[hybrid DFT (HSE06)] 4H-SiC (space group P63mc), Mg on Si's site next to interstitial O, 4H polytype, charge +1, spin 1/2, on the quasi-cubic site of Si, about C1 symmetry, nucleus: C with 4 Si at 1.87 to 1.90 Å, 2.85 Å from the atom with the most spin: ¹³C isotropic hyperfine parameter a_iso = 14.2 MHz, dipolar part of the ¹³C hyperfine interaction, (A∥ − A_iso)/2 = 7.44 MHz, spin density integrated over the atom's Voronoi cell = 0.066 electrons, atomic s spin population ρ_s (PAW sphere) = 0.003 electrons, p-projected spin magnetization within the atom's PAW sphere = 0.040 electrons